At the r2SCAN+rVV10 level, Ce-substituted Pca2₁ Hf₀.₅Zr₀.₅O₂, 12.5% of cation sites ((001) epitaxial film, -2% biaxial strain, alloy modeled by one Hf₁₄Zr₁₄Ce₄O₆₄ SQS, polarization reversal of 32 formula units along the lowest path found without constraints) (remark: not checked against measurements) shows an energy barrier for polarization reversal of 33.2 meV per formula unit.
At the HSE06 ΔSCF on r2SCAN+rVV10 geometries level, a surface C atom (bonded to 3 Si, and to Si of the adsorbate; 0.1 Å above the adsorbate-free surface's top heavy atom) beside reacted SiCl4 (split into Cl3Si (on C and Si) and Cl (on Si)) on bare 4H-SiC(112̄0) (surface coverage 0.93 nm⁻²) (remark: its lab check passed, but had no case like this; other products may be lower) shows a BE(C 1s) relative to E_vac of the surface prior to adsorption (single-line experimental calibration) of 289.13 eV and a C 1s binding energy shift relative to the substrate peak of 1.23 eV.
According to ωB97X-D3(BJ), gaseous Cr(CO)4(OH2)⁺ (quartet, cation of: aquatetracarbonylchromium) (remark: a ground state's spin is unsure) has a distance between the central Cr atom and a coordinating C atom of 2.034 Å, a distance between the central Cr atom and a coordinating O atom of 2.216 Å, a smallest ∠(C–Cr–C) of 89 °, a maximum bond angle θ(C-Cr-C) of 164 °, a smallest C–Cr–O bond angle of 98 ° and a max. bond angle C-Cr-O of 99 °.
According to HSE06, the point defect Cu_La in hexagonal lanthanum oxide [P3̄m1, no. 164] (charge +2, spin 1, about C1 symmetry, nucleus: O with 3 La at 2.28 to 2.36 Å, 3.23 Å from the atom with the most spin) (remark: a lower, rearranged state exists) has a smallest-magnitude principal value of the ¹⁷O hyperfine tensor of 0.76 MHz, a ¹⁷O principal hyperfine coupling constant (middle by magnitude) of -0.83 MHz, a ¹⁷O principal hyperfine coupling constant (largest in magnitude) of -10.7 MHz and a core-polarization contribution to the ¹⁷O isotropic hyperfine coupling constant of 3.71 MHz.
At the RPBE//r2SCAN+rVV10 level, the etch step (*O)3Si(NH2) + HF(g) + H2O(g) → (*O)3SiF + H2O(g) + NH3(g) (HF replacing NH2, with H2O as the proton's relay) on single-silanol-terminated (101) surface of α-cristobalite SiO₂ with a hydroxyl density of 4.9 nm⁻² (computational cell spanning 1.63 nm² in the surface plane) (remark: r2SCAN+rVV10 missed its lab check on barriers; a higher saddle may lie on the way; a proton is already shared or passed in the adsorbed state; other bonds change too) shows an activation barrier relative to the adsorbed reactants of 0.94 eV.
At the HSE06 level, a Ga DB (N_3 back-bonds) with added H near the HfO₂/GaN(0001) interface (0.7 Å from the HfO₂/Ga-face GaN(0001) interface (interface 1), on the GaN side) (remark: one site in one model; a lower structure may be missing; not checked against measurements) shows an energy of reaction for passivation, with the atomic chemical potential fixed by H₂ molecules and EF at the centre of the GaN band gap (negative if energy is released) of 0.06 eV.
According to harmonic transition-state theory on optB88-vdW//rev-vdW-DF2, bond scission in SiH₃N(CH₃)₂* to give N(CH₃)₂* and SiH₃* on Si-terminated NbSi₂(101̄2) with a pre-existing Nb adlayer of 16.9 atoms per nm² (1.53 nm² of surface per periodic cell) (remark: the same calculation in rev-vdW-DF2 missed its lab check on clean surfaces' barriers; the surface itself rearranges; counts from the reactant's rearranged layer; the layer is metastable; only an estimate, as no saddle converged; may be too fast, as any rise to the separated fragments isn't counted) has a log10 of the reaction probability per gas-surface collision at 300 °C of 0.0.
According to DD-r2SCAN, the point defect Rh_In in indium phosphide (total spin moment of 1 μB in the +1 charge state and 2 μB in the 0 charge state) (remark: the spin is unsure) has an offset ΔQ of the potential energy curve minima for charge states +1 and 0 of 2.42 amu^½ Å and a peak atomic displacement for the +1/0 charge-state pair of 0.12 Å.
According to ωB97X-D3(BJ), the reaction of Ni(acac)2 with SiCl₄ in the gas phase to give Ni(acac)Cl and SiCl₃OC(CH₃)(CHC(CH₃)(O)) (acac: acetylacetonate) has a Ni-Cl bond length in the first product (bond formed by the reaction) of 2.12 Å, a Mayer bond order between the newly bonded Ni and Cl atoms in the first product of 1.01, a q_Ni (Hirshfeld, product 1) of 0.41 e, a length of the newly formed Si–O bond in the second product of 1.72 Å, a Mayer bond order of the new Si-O bond in the second product of 1.65 and a q(Si) (Hirshfeld, second product) of 0.38 e.
At the rev-vdW-DF2 level, an ordered monolayer of the amine C10H6F17N (R-NH2 → RNH2*, R = 1H,1H,2H,2H-perfluorodecyl) on bare Al(111) substrate (surface density 2.42 molecules per nm², 1 in each cell) (remark: this kind of calculation missed its lab check) shows a monolayer thickness d between the uppermost atoms of the uncoated substrate and of the molecules, neglecting H of 10.4 Å.
According to optB88-vdW//rev-vdW-DF2, bond cleavage in CH₃OH* yielding CH₃O* and H* on the (111) facet of Rh after preadsorption of 1.9 C5H4Et per nm² (1.57 nm² of surface per periodic cell) (remark: the same calculation in rev-vdW-DF2 missed its lab check on clean surfaces' barriers; it binds differently on the clean surface; the clean surface's cell may differ in width) has a ΔETS relative to the clean surface (gas-phase reference for both) of -0.05 eV.
According to harmonic transition-state theory on rev-vdW-DF2, the reaction CH3OH* → CH3* + OH* on Ir(211) precovered with 1.6 hfac per nm² (1.82 nm² cell, hfac: hexafluoroacetylacetonate) (remark: this method missed its lab check on clean surfaces' barriers) has a log₁₀ of the forward rate constant kf (s⁻¹) at 200 °C of -2.8, a log₁₀ of the forward rate constant kf (s⁻¹) at 300 °C of 0.1, a log₁₀ of the forward rate constant kf (s⁻¹) at 400 °C of 2.1 and a base-10 logarithm of the per-site reverse rate constant in s⁻¹ at 300 °C and unit coverages of -5.8.
According to r2SCAN, an In atom (with a share of the trapped electrons; neighbours O at 2.12, 2.13, 2.15 and 2.36 Å; nearest metal In at 2.90 Å; 1.72 Å from the defect) at an O vacancy holding one H (charge -1; as H on metal; the missing O was bonded to 4 In; nearest metals In at 1.7 Å, In at 1.8 Å, In at 2.2 Å, In at 2.4 Å and Zn at 3.2 Å) in amorphous mixed oxide of indium, gallium and zinc in the atomic proportions 5:1:3 (remark: a learned potential made the glass; it may ionize in a larger cell; metals trap two of the electrons, and in HSE06 such forms are almost never as stable as charge +1) has a s-electron gain inside the atomic sphere vs. the same atom with no defect of 0.07.
At the B3LYP-D4/C-PCM level, the intermediate in the aqueous cleavage of the In-O bond of In(OH)2(H2O)-OZn(OH)(H2O)2 (a cluster model of an oxide of In, Ga, Zn or Sn, such as IGZO or ITO) by HF (3 further explicit waters, etchant at 1 mol/L, a path on which the metal first binds the new group; at this point: with the bond whole and a new group other than water on the metal) shows an In–O(leaving group) distance of 2.171 Å, an In–F bond distance (new bond) of 2.068 Å and an entering group–reaction centre–leaving group bond angle of 170 °.
At the HSE06 level, Mg on Hf's site near the interface of monoclinic HfO2(001) on amorphous SiO2 (interface 2 + 1.2 Å into m-HfO₂, 7 oxygen neighbours) (remark: one site in one model) shows a net spin polarization N↑ − N↓ in charge state -1 of 1 μ_B, a d(Mg–O), shortest bond of the Mg atom, q = -1 of 1.978 Å, a net atomic charge on the Mg atom from IAO population analysis, charge state -1 of 1.66 e and a maximum Hirshfeld spin moment on a single atom (O), charge state -1 of 0.72 μ_B.
According to HSE06, the O_N-C_N associate in aluminum nitride (charge +1, spin 1/2, about C1 symmetry, nucleus: O with 4 Al at 1.93 to 1.96 Å, part of the defect, 3.13 Å from the atom with the most spin) (remark: the sign means little, as η is near 1) has a ¹⁷O NQCC of -0.47 MHz and a ηQ of 0.90.
At the RPBE level, Cr diffusion in bulk Cu (remark: the same calculation in r2SCAN missed its lab check) shows an energy penalty for substitutional occupancy by Cr relative to its most stable state there of 0.00 eV and a relative stability of the Cr_Cu–V_Cu pair (energy above the most stable Cr state there) of 1.02 eV.
According to rev-vdW-DF2, O₂ on Al/Cu-terminated η2-CuAl(001) (axis setting b < c < a) (remark: this method missed its lab check on binding energies; some starts fell apart, so it may be short-lived) has a harmonic free energy of adsorption at 10 Pa and 200 °C of -2.27 eV, a harmonic free energy of adsorption at 10 Pa and 300 °C of -2.03 eV and a harmonic free energy of adsorption at 10 Pa and 400 °C of -1.79 eV.
At the r2SCAN+rVV10 level, polar orthorhombic (Pca21) HfO₂ with Ca on 6.25% of the cation sites and Ta on 12.5% of the cation sites (stress-free, single Hf₂₆Ta₄Ca₂O₆₄ special quasirandom structure, collective polarization reversal through the Pbcm intermediate with oxygen crossing the cation planes) (remark: this method missed its lab check; real films switch at far lower fields) shows a homogeneous-switching coercive field from the path's steepest slope, forward of 18.5 MV/cm and an intrinsic coercive field from the maximum slope of the switching path, backward of 21.1 MV/cm.
According to r2SCAN+rVV10, hexafluorobutadiene adsorbed on bare bixbyite Y2O3(111) (non-dissociative adsorption, θ = 0.52 nm⁻²) (remark: at best metastable, as a reacted form is lower in r2SCAN+rVV10) has a shortest C-Y bond length between adsorbate and surface of 2.57 Å, a shortest F-Y bond length between adsorbate and surface of 2.40 Å, a shortest C-O bond length between adsorbate and surface of 1.32 Å, a largest change in C-C bond length on adsorption of 0.182 Å and a largest Δd(C-F) on adsorption of 0.181 Å.
According to r2SCAN, Ge_3≡Ge• + F near the interface of GeO₂ on Ge(001), with the GeO₂ nitrided (0.9 Å deep in Ge, measured from interface 2) (remark: one site in one model; the site was built around H, so may be tight; a lower structure may be missing; not checked against measurements) has a defect passivation energy with chemical potentials set by F₂ molecules (Fermi energy at Ge midgap, negative if exothermic) of -3.38 eV and an energy of passivation by HF with elimination of 1/2 H₂ (EF midway between the Ge VBM and CBM, negative if exothermic) of -0.56 eV.
According to optB88-vdW//rev-vdW-DF2, the reaction SiH2I* → SiH2* + I* on Si-terminated ZrSi2(021) (axes c < a < b) (remark: the same calculation in rev-vdW-DF2 missed its lab check; a pose with a barely broken bond is lower) has an activation energy from the adsorbed reactant of 0.26 eV.
At the ωB97X-V level, the transition state of the gas-phase ligand exchange ReCl5 + BH3 → ReHCl4 + BH2Cl (triplet path, step 2 of 2) shows a r_B–Cl (bond formed during the reaction) of 1.77 Å and a boron-chlorine bond order from Mayer analysis for the bond that the reaction forms of 1.16.
According to RPBE//rev-vdW-DF2, the decomposition of chemisorbed or physisorbed Si₃H₈ to surface-bound SiH₃SiHSiH₃ and H on Si/Ti-terminated Ti₅Si₃(0001) (remark: the program warned about an electronic state; it probably has a faster way to split) has an activation energy from the adsorbed reactant of 0.29 eV and an ETS − E(gas-phase reactant) of -1.18 eV.
According to r2SCAN molecular dynamics, one impact of a neutral 25 eV Ar atom on Cl-covered GaN(0001), θ = 0.75 per top Ga atom (normal incidence, aimed 0.1 Å from the highest atom (Cl), path passing 0.13 Å from Cl 2.1 Å above the top and 0.40 Å from Ga at the top, slab at 0 K, depth below the host's highest atom (negative above)) (remark: one trajectory, not a mean) has a projectile depth position (t = 1.2 fs) of -5.77 Å, a projectile depth position (t = 7.1 fs) of -5.12 Å, a projectile depth position (t = 13 fs) of -4.47 Å, a projectile depth position (t = 19.4 fs) of -3.83 Å, a projectile depth position (t = 24.2 fs) of -3.47 Å and a projectile depth position (t = 38.4 fs) of -3.29 Å.
At the DD-r2SCAN level, the Te_Si-Sn_Si associate in silicon (global-minimum configuration found for each charge state) shows a lowest principal elastic dipole moment at charge 0 (positive sign: defect expands the lattice) of 8.4 eV, an intermediate eigenvalue of the elastic dipole tensor in charge state 0 (positive for lattice expansion) of 15.9 eV and a maximum eigenvalue of the elastic dipole tensor Pij for q = 0 (positive = expansive) of 15.9 eV.
At the PBEsol + Boltzmann transport level, WNi₄ [I4/m, no. 87] (remark: the same calculation in r2SCAN missed its lab check) shows an electron mean free path λ along a at 295 K, from the ρλ product and the phonon-limited resistivity of 4.43 nm, an electron mean free path λ along c at 295 K, from the ρλ product and the phonon-limited resistivity of 4.70 nm, a current-weighted electron mean free path along the a axis at 295 K of 5.08 nm and a current-weighted average electronic mean free path in the c direction at 295 K of 5.25 nm.
At the r2SCAN with half a core hole level, an O atom (of a hydroxyl; neighbours Ga at 1.97 Å (which has 5 O), Ga at 2.03 Å (5 O); H at 0.976 Å; 0.98 Å from the defect) at interstitial H (charge +1; as a hydroxyl; nearest metals Ga at 2.5 Å, Ga at 2.5 Å, Ga at 2.7 Å, Ga at 2.7 Å and Ga at 2.8 Å) in amorphous mixed oxide of indium, gallium and zinc in the atomic proportions 1:4:1 (remark: such values missed their lab check; a learned potential made the glass) shows an O K-edge NEXAFS onset shift referenced to the same atom without the defect of 1.83 eV and a shift in the center of gravity of the O K-edge absorption relative to the same atom without the defect of 1.03 eV.
At the HSE06 ΔSCF on r2SCAN+rVV10 geometries level, a Cl atom (bonded to O and Zn of the surface; accepting an H bond from O) of reacted Cl2 (split into Cl (on Zn) and Cl (on O and Zn)) on hydroxylated wurtzite ZnO(0001) (5.6 bridging OH/nm²) (surface coverage 0.92 nm⁻²) (remark: not checked against measurements; the slab has an unscreened polarization field; other products may be lower; less sure, as electrons probably drifted into a level that the hole pulls down) shows a Cl 2p3/2 binding energy shift relative to Cl bonded to Cl in gas-phase Cl₂ of -3.84 eV.
According to HSE06, the Lu_Hf-C_O associate in monoclinic hafnium oxide (charge 0, spin 1/2, on the O site with 3 Hf at a mean 2.08 Å, about C1 symmetry, nucleus: Hf with 6 O at 2.07 to 2.27 Å and 1 C at 2.22 Å, 2.22 Å from the atom with the most spin) (remark: the isotropic part lacks core polarization) has a hafnium-177 hyperfine interaction tensor eigenvalue closest to zero of -17.5 MHz, a principal component of A(¹⁷⁷Hf) with the second-largest magnitude of -20.6 MHz and a largest-magnitude principal value of the ¹⁷⁷Hf hyperfine tensor of -21.8 MHz.
According to r2SCAN, Zn₂SnO₄ (P₄₁₂₂):Ti_Sn 12.5%, 1.5×10²¹ cm⁻³ (non-SOC calculation, ordered array of neutral impurities, host at its undoped r2SCAN lattice constants) (remark: not checked against measurements) has a valence band edge shift due to doping (lowest split component) of -0.011 eV, a spectral weight carried by the lowest component of the split valence band maximum of 71 %, a ΔE on doping of the 2nd-lowest split VBM level of 0.057 eV and a SW of the 2nd-lowest VBM sublevel of 20 %.
According to HSE06 on r2SCAN geometries, an O atom (bonded to 1 In and 3 Zn; 3.32 Å from the defect) at an O vacancy with one H 4.8 Å away (charge -1; as H on metal; the missing O was bonded to 1 In and 2 Zn; the metals nearest to the vacant site are In at 1.4 Å, Zn at 2.0 Å, Zn at 2.5 Å, Zn at 3.1 Å and Zn at 3.3 Å) in amorphous mixed oxide of indium, gallium and zinc in the atomic proportions 1:1:2 (remark: such values missed their lab check; a learned potential made the glass; metals trap two of the electrons, and in HSE06 such forms are almost never as stable as charge +1; the sign means little, as η is near 1) has an oxygen-17 quadrupolar coupling C_Q of -2.52 MHz.